Calculated properties

Compound; Space group; System; Method; Result
Sc4SnBiN2; P-6m2; -; GGA-PBEsol; near-Fermi-level density of states (DOS, window half-width ≈ 0.4 eV) 0.427 states/eV per atom
Zr5C3N2; R-3m; neutral H at an interstitial site (H_i), simulation box of 40 atoms; LDA; near-Fermi-level density of states (DOS, window half-width ≈ 0.4 eV) 0.241 states/eV per atom
ScNbO4; C2/m; Fe-on-Sc substitution (Fe_Sc), 1 out of 6; r²SCAN; "cell spin magnetic moment 5 μB; largest atomic spin magnetic moment 4.004 μB"
La2SbSe(11-20) slab; R-3m; slab thickness = 6.6 Å; HSEsol; calculated VBM–CBM gap 0.00 eV
Ca2In2S5; P-3m1; 2D form, 2 ML; mTASK; electron affinity (EA) 3.69 eV
Hf2TiSnTe8; P2/m; -; r2SCAN+D3(BJ); "density 6.975 g/cm^3; mean NN distance 2.843 Å; unit-cell parameter a 9.648 Å; b 3.924 Å; lattice constant c 9.717 Å; β (conventional cell) 92.00 deg"
NiCr2TiO6; R3; Nb-on-Ti substitution (Nb_Ti), 1 out of 4; r²SCAN; "cell spin magnetic moment 17 μB; largest atomic spin magnetic moment 2.622 μB"
Ti2NbGe6; C222; -; GGA-PBEsol; "near-Fermi-level density of states (DOS, window half-width ≈ 0.2 eV) 0.349 states/eV per atom; G_H 108.7 GPa; isotropic Young's modulus in the Voigt–Reuss–Hill (VRH) scheme 258.6 GPa; Poisson's ratio (Hill) 0.190; polycrystalline longitudinal sound velocity 6.197 km/s; v_t (polycrystal) 3.836 km/s"